First-principles data

HISS run on silver tetrathioarsenate in Pmn21, bismuth-on-arsenic substitution, 1 in 4 finished: calculated occupied-unoccupied gap = 1.607 eV
vdW-DF-cx run on BaTi2Nb2O6 in P4/mmm finished: calculated occupied-unoccupied gap = 0.000 eV
vdW-DF2 run on cubic barium silicide, nitrogen-on-silicon substitution, 12.5% N finished: calculated occupied-unoccupied gap = 0.000 eV
HSE06 run on Hg5BiTe6 in P1, far pair finished: calculated occupied-unoccupied gap = 0.000 eV
HSE06 run on Ga3AlBAs5 in Imm2, Be substituting for Al, 1 in 5 finished: calculated occupied-unoccupied gap = 0.000 eV
AM05 run on YSc3Al2N6 in P2/m, neutral yttrium-on-scandium antisite (site 2 of 2), 24-atom cell finished: calculated occupied-unoccupied gap = 0.183 eV
HSE06 run on In2AlBAs4 in Amm2, Si substituting for B, 1 in 4 (remark: doubtful: a missing or small moment may come from starting with too little spin, or none) finished: calculated occupied-unoccupied gap = 0.000 eV, net magnetic moment of the simulation cell (spin only) = 0.000 μ_B, largest local magnetic moment (spin contribution) = 0.000 μ_B
PBEsol run on ordered Sn0.3125Ge0.4375Si0.25 in P3m1, gallium-on-tin substitution (next to 4 Ge), 1 in 15 finished: calculated occupied-unoccupied gap = 0.000 eV
SG4 run on ordered Ta0.5Nb0.5As0.5P0.5 in Pc, titanium-on-tantalum substitution (site 1 of 2), 1 in 8 finished: calculated occupied-unoccupied gap = 0.000 eV
HSE06 run on Cd6SSe2Te3 in C222, nitrogen-on-selenium substitution, 1 in 4 finished: calculated occupied-unoccupied gap = 0.000 eV
PBEsol run on ordered In0.5Ga0.5P0.375As0.625 in P3m1, neutral indium-on-arsenic antisite (site 3 of 5), 48-atom cell finished: calculated occupied-unoccupied gap = 0.000 eV
PBEsol run on CaPdSeO6 in P312, neutral hydrogen in an interstitial position, 27-atom cell finished: calculated occupied-unoccupied gap = 0.322 eV
HSE06 run on In5NAs4 in I-4, lead-on-indium substitution (next to 4 As), 1 in 20 finished: calculated occupied-unoccupied gap = 0.000 eV
PBE0 run on KFeFCl2 in P4/mmm, O substituting for F, 1 in 6 finished: calculated occupied-unoccupied gap = 2.156 eV, net magnetic moment of the simulation cell (spin only) = 1 μ_B, largest local magnetic moment (spin contribution) = 3.788 μ_B
r²SCAN+rVV10 run on rhombohedral diarsenic tritelluride, nickel-on-tellurium substitution (3-fold site), 1 in 21 finished: calculated occupied-unoccupied gap = 0.108 eV
r²SCAN0 run on La2W2O9 in P-1, Sc substituting for W (5-fold site), 1 in 4 finished: calculated occupied-unoccupied gap = 3.394 eV, net magnetic moment of the simulation cell (spin only) = 3 μ_B, largest local magnetic moment (spin contribution) = 0.847 μ_B